r2SCAN predicts that an O vacancy near the interface of amorphous SiO2 on amorphous InGaZnO4 (model 2) (1.7 Å into the amorphous SiO2 from interface 1, at a site bonded to 2 Si) (remark: one site in one model; one charge is only metastable; a nearby site is lower; a lower state of another sort isn't counted; includes a wider rearrangement of the stack; not converged with the cell's size; the same calculation in HSE06 missed its lab check) has a +2/+1 CTL referenced to the VBM of amorphous InGaZnO₄ of 1.70 eV. HISS gives Fe_Ga-H complex near the a-Al₂O₃/a-InGaZnO₄ interface (2.3 Å into the amorphous InGaZnO4 from interface 1) (remark: one site in one model; the same calculation in HSE06 missed its lab check) a +2/+1 CTL referenced to the VBM of amorphous InGaZnO₄ of 1.08 eV.